{"compound": "V3Cr3Ga2", "space_group": "R32", "system": "(11-20) face, terminated by 2 V, with 2 Ga beneath and, on the other side, V-terminated, with Cr beneath", "method": "r2SCAN", "average surface formation energy [J m⁻²]": 2.27, "isotropic part of the mean tensile surface stress [N/m]": 0.3}
{"compound": "La2RuPd3Ge4", "space_group": "P-4m2", "system": "(100) face, LaRuPdGe2-terminated, with LaPd2Ge2 beneath and, on the other side, LaPd2Ge2-terminated, with LaRuPdGe2 beneath", "method": "r2SCAN", "average surface formation energy [J m⁻²]": 1.25, "isotropic part of the mean tensile surface stress [N/m]": 2.2}
{"compound": "Ba2TeSe5", "space_group": "Cm", "system": "(11-1) face, terminated by half a layer of Se, with Te beneath and, on the other side, terminated by half a layer of Se, with Ba2Se2 beneath", "method": "r2SCAN+rVV10", "average surface formation energy [J m⁻²]": 0.55, "isotropic part of the mean tensile surface stress [N/m]": 0.4}
{"compound": "Mn3Al2Si3", "space_group": "P-1", "system": "(001) face, terminated by half a layer of Si, with Mn and Al beneath and, on the other side, terminated by half a layer of Si, with Mn beneath", "method": "r2SCAN", "average surface formation energy [J m⁻²]": 1.79, "isotropic part of the mean tensile surface stress [N/m]": 0.5}